CuCd2Zn5O8 in P3m1; PBEsol; crystal density 6.097 g cm⁻³; average nearest-neighbor distance 1.999 angstrom; length of lattice vector a 3.284 angstrom; cell length c 21.68 angstrom; mean bond length between the Cu site and its 4 nearest neighbours 1.969 angstrom
CeLaTa2Se2 in P4mm; PBE; crystal density 8.479 g cm⁻³; average nearest-neighbor distance 2.880 angstrom; length of lattice vector a 3.998 angstrom; cell length c 9.787 angstrom; average distance from the Se site to the atoms in its nearest-neighbour shell 2.920 angstrom
PtAl4 in Ccce; r²SCAN; crystal density 5.752 g cm⁻³; average nearest-neighbor distance 2.533 angstrom; length of lattice vector a 5.477 angstrom; lattice constant b 11.60 angstrom; cell length c 5.507 angstrom; mean bond length between the Al site and its 4 nearest neighbours 2.648 angstrom
TaInAs in C2; PBEsol (remark: doubtful); crystal density 10.93 g cm⁻³; lattice constant b 10.01 angstrom
HgMg2S2Se in Imm2; PBEsol; crystal density 4.425 g cm⁻³; average nearest-neighbor distance 2.484 angstrom; length of lattice vector a 4.135 angstrom; lattice constant b 12.32 angstrom; cell length c 5.782 angstrom; mean bond length between the Mg site and its 4 nearest neighbours 2.480 angstrom
RuMoN2 in P-3m1; PBE; crystal density 9.377 g cm⁻³; average nearest-neighbor distance 2.161 angstrom; length of lattice vector a 2.892 angstrom; cell length c 5.501 angstrom; mean bond length between the Ru site and its 6 nearest neighbours 2.167 angstrom
NbAs in Fm-3m; PBEsol; crystal density 7.877 g cm⁻³; average nearest-neighbor distance 2.606 angstrom; length of lattice vector a 5.211 angstrom; mean bond length between the As site and its 6 nearest neighbours 2.606 angstrom; vs measured: NbAs (tetragonal, I41md): density = 7.93 g/cm³
Mo2NbN3 in Immm; PBE; crystal density 8.711 g cm⁻³; average nearest-neighbor distance 2.159 angstrom; length of lattice vector a 3.281 angstrom; lattice constant b 4.340 angstrom; cell length c 8.750 angstrom; mean bond length between the Mo site and its 6 nearest neighbours 2.176 angstrom
rocksalt GeSe; PBEsol; crystal density 5.875 g cm⁻³; average nearest-neighbor distance 2.777 angstrom; length of lattice vector a 5.555 angstrom; mean bond length between the Se site and its 6 nearest neighbours 2.777 angstrom; vs measured: a = 5.73 Å (high-temperature cubic B1); GeSe (orthorhombic, Pnma): density = 5.52 g/cm³
zincblende GaN in F-43m, (110) plane strained biaxially by +2%; r²SCAN; crystal density 5.934 g cm⁻³; average nearest-neighbor distance 1.958 angstrom; shortest center-to-vertex distance in the N coordination polyhedron 1.958 angstrom; longest N bond length in the first coordination shell 1.977 angstrom; strain along the (110) plane normal -1.005 %; vs measured: unstrained GaN (zincblende, F-43m): density = 6.095 g/cm³
NbMoW2S4Se4 in P-6m2; PBE+D3(BJ); crystal density 7.361 g cm⁻³; average nearest-neighbor distance 2.485 angstrom; length of lattice vector a 3.253 angstrom; cell length c 24.63 angstrom; mean bond length between the Mo site and its 6 nearest neighbours 2.423 angstrom
wurtzite MgSe; PBEsol; crystal density 3.280 g cm⁻³; average nearest-neighbor distance 2.569 angstrom; length of lattice vector a 4.219 angstrom; cell length c 6.782 angstrom; shortest distance between magnesium and a neighbouring atom 2.569 angstrom; vs measured: a = 4.145, c = 6.723 Å (hexagonal); MgSe (rock salt, Fm-3m): density = 4.21 g/cm³